Calculated properties

Crystal	Space group	Method	Surface energy per unit area [J/m²]
LuRh₂Sc (211)	Fm3̄m	r2SCAN meta-GGA	1.84